First-principles data

## orthorhombic Ba₃Mn₇O₁₀ (space group Pmmm), element: O
harmonic phonons (r2SCAN+U, with PBEsol+U's Born charges) results
root-mean-square displacement of O along one axis at 0 K by r2SCAN+U: 0.0609 Å
root-mean-square displacement of O along one axis at 298 K by r2SCAN+U: 0.091 Å

## orthorhombic SrMn₂O₃ (space group Immm), element: O
harmonic phonons (r2SCAN+U, with PBEsol+U's Born charges) results
root-mean-square displacement of O along one axis at 0 K by r2SCAN+U: 0.061 Å
root-mean-square displacement of O along one axis at 298 K by r2SCAN+U: 0.093 Å

## rock-salt MnO (space group Fm3̄m), element: O
harmonic phonons (r2SCAN+U, with PBEsol+U's Born charges) results
root-mean-square displacement of O along one axis at 0 K by r2SCAN+U: 0.058 Å
root-mean-square displacement of O along one axis at 298 K by r2SCAN+U: 0.08 Å